Crystal  Symmetry  Theory  Remark  Formation energy from the elements [eV atom⁻¹]
PbGeP₂  I4̄2d, No. 122  DFT-LDA  doubtful: it includes the strain energy of another functional's geometry  0.1